First-principles data

AlInMnS₄ [No. 74]; r²SCAN; n(Mn 3d) per atom summed over filled states: 5.3; occupied Mn 3d band centre relative to the VBM: -2.87 eV; n(In 5s) per atom summed over filled states: 0.9; occupied In 5s band centre relative to the VBM: -7.12 eV; n(In 5p) per atom summed over filled states: 1.6; n(Al 3p) per atom summed over filled states: 1.5
NiMnCaP₂ [No. 119]; r²SCAN; n(Mn 3d) per atom summed over filled states: 5.8; mean energy of the filled manganese 3d states measured from the Fermi level: -2.96 eV; n(Ni 3d) per atom summed over filled states: 8.9; mean energy of the filled nickel 3d states measured from the Fermi level: -2.18 eV; n(P 3p) per atom summed over filled states: 4.1; mean energy of the filled phosphorus 3p states measured from the Fermi level: -4.55 eV
CaNaI₃ [No. 188]; r²SCAN+rVV10; n(I 5p) per atom summed over filled states: 5.7; occupied I 5p band centre relative to the VBM: -1.22 eV
Th₄Ge₃N₂ [No. 12]; r²SCAN; n(Th 6d) per atom summed over filled states: 2.2; mean energy of the filled thorium 6d states measured from the Fermi level: -2.75 eV; n(Th 5f) per atom summed over filled states: 0.5; mean energy of the filled thorium 5f states measured from the Fermi level: -2.08 eV; n(Ge 4s) per atom summed over filled states: 1.4; mean energy of the filled germanium 4s states measured from the Fermi level: -7.95 eV
BiGaNi₅ [No. 123]; r²SCAN; n(Ni 3d) per atom summed over filled states: 8.9; mean energy of the filled nickel 3d states measured from the Fermi level: -1.82 eV; n(Ga 4s) per atom summed over filled states: 1.3; mean energy of the filled gallium 4s states measured from the Fermi level: -7.83 eV; n(Ga 4p) per atom summed over filled states: 2.6; mean energy of the filled gallium 4p states measured from the Fermi level: -4.30 eV
ullmannite-type PdSbS [P213]; r²SCAN; n(S 3p) per atom summed over filled states: 4.6; mean energy of the filled sulfur 3p states measured from the Fermi level: -3.94 eV
LaNi2Al3 [Cmcm]; r²SCAN; n(La 5d) per atom summed over filled states: 2.4; mean energy of the filled lanthanum 5d states measured from the Fermi level: -2.18 eV; n(La 4f) per atom summed over filled states: 0.2; mean energy of the filled lanthanum 4f states measured from the Fermi level: -1.69 eV; n(Ni 3d) per atom summed over filled states: 8.9; mean energy of the filled nickel 3d states measured from the Fermi level: -2.23 eV
KB3SeO7 [P21/c]; r²SCAN; n(K 3p) per atom summed over filled states: 6.0; occupied K 3p band centre relative to the VBM: -10.71 eV; n(B 2p) per atom summed over filled states: 1.1; occupied B 2p band centre relative to the VBM: -5.45 eV; n(Se 4p) per atom summed over filled states: 2.2; occupied Se 4p band centre relative to the VBM: -4.55 eV
CoUSe3 [Pnma]; r²SCAN; n(Co 3d) per atom summed over filled states: 7.7; mean energy of the filled cobalt 3d states measured from the Fermi level: -1.61 eV; n(U 6d) per atom summed over filled states: 2.4; n(U 5f) per atom summed over filled states: 2.9; mean energy of the filled uranium 5f states measured from the Fermi level: -0.98 eV; n(Se 4p) per atom summed over filled states: 4.4
Y₄C₂O [No. 74]; r²SCAN; n(Y 4d) per atom summed over filled states: 1.8; mean energy of the filled yttrium 4d states measured from the Fermi level: -2.31 eV; n(C 2p) per atom summed over filled states: 3.4; mean energy of the filled carbon 2p states measured from the Fermi level: -1.63 eV; n(O 2p) per atom summed over filled states: 5.0; mean energy of the filled oxygen 2p states measured from the Fermi level: -4.75 eV
BaPdPtGa2 [P4/nmm]; r²SCAN; n(Ga 4s) per atom summed over filled states: 1.4; mean energy of the filled gallium 4s states measured from the Fermi level: -6.30 eV; n(Ga 4p) per atom summed over filled states: 2.2; mean energy of the filled gallium 4p states measured from the Fermi level: -2.96 eV
Ga₂PdBr₈ [No. 12]; r²SCAN+rVV10; n(Pd 4d) per atom summed over filled states: 8.9; occupied Pd 4d band centre relative to the VBM: -1.58 eV; n(Ga 4s) per atom summed over filled states: 1.0; occupied Ga 4s band centre relative to the VBM: -7.30 eV; n(Ga 4p) per atom summed over filled states: 1.6; n(Br 4p) per atom summed over filled states: 5.3
RuLaPN [No. 129]; r²SCAN; n(P 3p) per atom summed over filled states: 2.9; mean energy of the filled phosphorus 3p states measured from the Fermi level: -5.66 eV; n(N 2p) per atom summed over filled states: 4.0; mean energy of the filled nitrogen 2p states measured from the Fermi level: -4.24 eV
Ta₃C₂ [No. 164]; r²SCAN; n(Ta 5d) per atom summed over filled states: 3.8; mean energy of the filled tantalum 5d states measured from the Fermi level: -3.75 eV; n(C 2p) per atom summed over filled states: 3.3; mean energy of the filled carbon 2p states measured from the Fermi level: -5.07 eV
Cs2EuI2Cl2 [I4/mmm]; r²SCAN+rVV10; n(Cs 5p) per atom summed over filled states: 6.0; occupied Cs 5p band centre relative to the VBM: -10.15 eV; n(Eu 5d) per atom summed over filled states: 1.1; n(Eu 4f) per atom summed over filled states: 7.0; occupied Eu 4f band centre relative to the VBM: -0.12 eV; n(I 5p) per atom summed over filled states: 5.6
K3Pb2PaS6 [C2/m]; r²SCAN+rVV10; n(K 3p) per atom summed over filled states: 6.0; occupied K 3p band centre relative to the VBM: -13.13 eV; n(Pb 6s) per atom summed over filled states: 1.9; occupied Pb 6s band centre relative to the VBM: -6.30 eV; n(Pb 6p) per atom summed over filled states: 1.5; n(Pa 6d) per atom summed over filled states: 2.7
Al₄BaS₇ [No. 31]; r²SCAN; n(Ba 5p) per atom summed over filled states: 6.0; occupied Ba 5p band centre relative to the VBM: -12.41 eV; n(Al 3p) per atom summed over filled states: 1.6; n(S 3p) per atom summed over filled states: 4.9; occupied S 3p band centre relative to the VBM: -2.13 eV
CuPd₄Sr₂Ge₃ [No. 115]; r²SCAN; n(Pd 4d) per atom summed over filled states: 9.4; mean energy of the filled palladium 4d states measured from the Fermi level: -3.44 eV; n(Cu 3d) per atom summed over filled states: 9.8; mean energy of the filled copper 3d states measured from the Fermi level: -2.45 eV; n(Ge 4s) per atom summed over filled states: 1.6; mean energy of the filled germanium 4s states measured from the Fermi level: -8.77 eV
HfY₃Rb₃S₈ [No. 166]; r²SCAN+rVV10; n(Rb 4p) per atom summed over filled states: 6.0; occupied Rb 4p band centre relative to the VBM: -10.14 eV; n(Y 4d) per atom summed over filled states: 1.7; n(Hf 5d) per atom summed over filled states: 2.5; n(S 3p) per atom summed over filled states: 4.9; occupied S 3p band centre relative to the VBM: -1.61 eV
Sn₅Ba [No. 71]; r²SCAN; n(Ba 5p) per atom summed over filled states: 6.0; mean energy of the filled barium 5p states measured from the Fermi level: -13.84 eV; n(Sn 5s) per atom summed over filled states: 1.6; mean energy of the filled tin 5s states measured from the Fermi level: -6.89 eV; n(Sn 5p) per atom summed over filled states: 2.6; mean energy of the filled tin 5p states measured from the Fermi level: -2.72 eV
Ca8Ga2Si [C2/m]; r²SCAN; n(Ga 4s) per atom summed over filled states: 1.6; mean energy of the filled gallium 4s states measured from the Fermi level: -5.96 eV; n(Ga 4p) per atom summed over filled states: 3.8; mean energy of the filled gallium 4p states measured from the Fermi level: -1.29 eV; n(Si 3p) per atom summed over filled states: 4.3; mean energy of the filled silicon 3p states measured from the Fermi level: -1.92 eV
Pt₃Cs₂S₄ [No. 69]; r²SCAN+rVV10; n(Cs 5p) per atom summed over filled states: 6.0; occupied Cs 5p band centre relative to the VBM: -8.77 eV; n(Pt 5d) per atom summed over filled states: 8.7; occupied Pt 5d band centre relative to the VBM: -2.69 eV; n(S 3p) per atom summed over filled states: 4.6; occupied S 3p band centre relative to the VBM: -3.69 eV
Np₃TlK₄O₁₂ [No. 229]; r²SCAN+U; n(Np 6d) per atom summed over filled states: 1.7; mean energy of the filled neptunium 6d states measured from the Fermi level: -4.87 eV; n(Np 5f) per atom summed over filled states: 3.6; mean energy of the filled neptunium 5f states measured from the Fermi level: -3.22 eV; n(O 2p) per atom summed over filled states: 4.6; mean energy of the filled oxygen 2p states measured from the Fermi level: -3.87 eV
Cs5AmO6 [C2/m]; r²SCAN; n(O 2p) per atom summed over filled states: 4.8; occupied O 2p band centre relative to the VBM: -2.22 eV